Computed values

With r2SCAN, we obtain for cubic Y2Zr2O7 (yttrium zirconate) in Fd-3m (under uniaxial strain of +3.6% in the [001] direction) a strain-induced change in total energy of 13.60 meV atom⁻¹ and an axial stress under uniaxial loading (tensile positive) of 9.502 GPa.
With SevenNet-l3i5 (machine-learned potential), we obtain for Sc8AsPBi6 in Immm (+1% biaxial strain in the (100) plane, other dimensions held) a strain-induced change in total energy of 2.260 meV atom⁻¹ and a mean in-plane normal stress in the tension-positive convention of 1.387 GPa.
Calculations on monoclinic CoNi5 in P2/m (+0.5% biaxial strain parallel to (100)) with SevenNet-l3i5 (machine-learned potential) yield a strain-induced change in total energy of 0.649 meV atom⁻¹ and a mean in-plane normal stress in the tension-positive convention of 1.920 GPa.
With PBEsol, we obtain for hexagonal Co5Al in P-62m (+2% biaxial strain parallel to (0001)) a strain-induced change in total energy of 10.53 meV atom⁻¹ and a mean in-plane normal stress in the tension-positive convention of 7.823 GPa.
With PBEsol, we obtain for LaAgSeSO8 in P3m1 (+2.4% biaxial strain in the (0001) plane) a strain-induced change in total energy of 4.404 meV atom⁻¹ and a mean in-plane normal stress in the tension-positive convention of 1.901 GPa.
Calculations on hexagonal MnCo3 in P63/mmc (-1% biaxial strain parallel to (0001)) with r2SCAN (remark: doubtful) yield a strain-induced change in total energy of 3.436 meV atom⁻¹ and a mean in-plane normal stress in the tension-positive convention of -4.189 GPa.
Calculations on monoclinic KNaZn3O4 in Cm (+1.5% biaxial strain parallel to (001)) with MACE-MPA-0 (machine-learned potential) yield a strain-induced change in total energy of 1.828 meV atom⁻¹ and a mean in-plane normal stress in the tension-positive convention of 1.371 GPa.
Calculations on trigonal Al6N2P3As in P3m1 (+1% biaxial strain parallel to (0001)) with SCAN+rVV10 yield a strain-induced change in total energy of 2.096 meV atom⁻¹ and a mean in-plane normal stress in the tension-positive convention of 1.996 GPa.
Calculations on Hf2Ge in I4/mcm (-1.6% biaxial strain in the (110) plane) with r2SCAN (remark: doubtful) yield a strain-induced change in total energy of 9.349 meV atom⁻¹.
Calculations on CdHg3STe3 in Amm2 (+2% biaxial strain in the (001) plane, other dimensions held) with MACE-MPA-0 (machine-learned potential) yield a strain-induced change in total energy of 6.297 meV atom⁻¹ and a mean in-plane normal stress in the tension-positive convention of 1.420 GPa.
With GFN1-xTB (tight binding), we obtain for InAl3BAs5 in R3m (+0.75% shear strain between [11-20] and [1-100]) a strain-induced change in total energy of 0.056 meV atom⁻¹ and a shearing stress of 0.144 GPa.
With PBEsol, we obtain for SiO2 in P6222 (-0.8% uniaxial strain along [0001]) a strain-induced change in total energy of 0.270 meV atom⁻¹ and an axial stress under uniaxial loading (tensile positive) of -0.778 GPa.
Calculations on orthorhombic BaBF5 in Pmn21 (+1.5% biaxial strain parallel to (001)) with PBEsol yield a strain-induced change in total energy of 1.137 meV atom⁻¹ and a mean in-plane normal stress in the tension-positive convention of 1.227 GPa.
Calculations on orthorhombic NaCuSe in Cmme (-2% biaxial strain parallel to (001)) with AM05 yield a strain-induced change in total energy of 1.306 meV atom⁻¹ and a mean in-plane normal stress in the tension-positive convention of -0.353 GPa.
With r2SCAN+D3(BJ)-ATM, we obtain for C4H20Cl6Ir2O6 in P-1 (+1.6% biaxial strain in the (001) plane) a strain-induced change in total energy of 0.366 meV atom⁻¹ and a mean in-plane normal stress in the tension-positive convention of 0.345 GPa.
Calculations on Pb4Mg2Se5Te in P-3m1 (+2.4% biaxial strain in the (11-20) plane, other dimensions held) with PET-OMAD-S (machine-learned potential) yield a strain-induced change in total energy of 10.56 meV atom⁻¹ and a mean in-plane normal stress in the tension-positive convention of 2.498 GPa.
Calculations on cubic TiMo3 in Fm-3m (+1% biaxial strain parallel to (111)) with EAM (force field) yield a strain-induced change in total energy of 3.741 meV atom⁻¹ and a mean in-plane normal stress in the tension-positive convention of 3.695 GPa.
With PET-MAD-S 1.6 (machine-learned potential), we obtain for tetragonal La2Pt2Pd4B in I4/mmm (+1% biaxial strain parallel to (001)) a strain-induced change in total energy of 1.830 meV atom⁻¹ and a mean in-plane normal stress in the tension-positive convention of 1.648 GPa.
Calculations on tetragonal NbAs (niobium monoarsenide) in I41md (under uniaxial strain of -1.5% in the [110] direction) with r2SCAN yield a strain-induced change in total energy of 4.317 meV atom⁻¹ and an axial stress under uniaxial loading (tensile positive) of -5.123 GPa.
With EAM (force field), we obtain for tetragonal TiCoNi2 in P4/mmm (-2% biaxial strain parallel to (001)) a strain-induced change in total energy of 4.856 meV atom⁻¹ and a mean in-plane normal stress in the tension-positive convention of -3.361 GPa.
Calculations on CN6O in Pnma (+1.5% biaxial strain in the (001) plane) with rev-vdW-DF2 (remark: doubtful: the pseudopotential, basis or grid may have caused an error) yield a strain-induced change in total energy of 0.043 meV atom⁻¹ and a mean in-plane normal stress in the tension-positive convention of 0.310 GPa.
Calculations on tetragonal Ta3Cu5 in P4/mmm (+1.6% biaxial strain parallel to (001)) with r2SCAN (remark: doubtful) yield a strain-induced change in total energy of 4.162 meV atom⁻¹.
With PBEsol, we obtain for MnFe5CoNi in Immm (-3% biaxial strain in the (001) plane) (remark: doubtful) a strain-induced change in total energy of 12.34 meV atom⁻¹.
Calculations on orthorhombic Ba2RhPdSn4 in Amm2 (ε_biax = +3% in the (100) plane, all other strains zero) with PBEsol yield a strain-induced change in total energy of 16.39 meV atom⁻¹ and a mean in-plane normal stress in the tension-positive convention of 3.240 GPa.
Calculations on zeta′-Au5Sn (-3% biaxial strain parallel to (11-20)) with r2SCAN (remark: doubtful) yield a strain-induced change in total energy of 11.86 meV atom⁻¹.
With SevenNet-l3i5 (machine-learned potential), we obtain for orthorhombic CaCuO2 in Cmmm (under uniaxial strain of +0.5% in the [001] direction) a strain-induced change in total energy of 0.161 meV atom⁻¹ and an axial stress under uniaxial loading (tensile positive) of 0.848 GPa.
Calculations on monoclinic Cs2UO2Cl4 (cesium uranyl tetrachloride) in C2/m (+1.5% biaxial strain parallel to (010)) with r2SCAN yield a strain-induced change in total energy of 1.034 meV atom⁻¹ and a mean in-plane normal stress in the tension-positive convention of 0.371 GPa.
Calculations on BaZrN2 in R-3m (-0.8% biaxial strain in the (10-10) plane) with r2SCAN yield a strain-induced change in total energy of 2.380 meV atom⁻¹ and a mean in-plane normal stress in the tension-positive convention of -2.813 GPa.
With PBEsol, we obtain for tetragonal ordered Cd0.25Hg0.25Zn0.5S in I-42m (under uniaxial strain of +2% in the [001] direction) a strain-induced change in total energy of 1.116 meV atom⁻¹ and an axial stress under uniaxial loading (tensile positive) of 0.869 GPa.
With PET-OMat-S (machine-learned potential), we obtain for YTiF6 in Fm-3m (+0.5% biaxial strain in the (110) plane) a strain-induced change in total energy of 0.362 meV atom⁻¹ and a mean in-plane normal stress in the tension-positive convention of 0.640 GPa.
With PBEsol, we obtain for monoclinic digallium triselenide (under uniaxial strain of -0.5% in the [010] direction) a strain-induced change in total energy of 0.137 meV atom⁻¹ and an axial stress under uniaxial loading (tensile positive) of -0.235 GPa.
Calculations on hexagonal Zr2SiC in P63/mmc (ε_biax = +1% in the (0001) plane, all other strains zero) with MACE-MPA-0 (machine-learned potential) yield a strain-induced change in total energy of 3.433 meV atom⁻¹ and a mean in-plane normal stress in the tension-positive convention of 3.308 GPa.